Simulation summary

Ca(ClO2)2 [C2/m] by derived from perturbation theory for the dielectric response (r2SCAN) => birefringence within the layers 0.222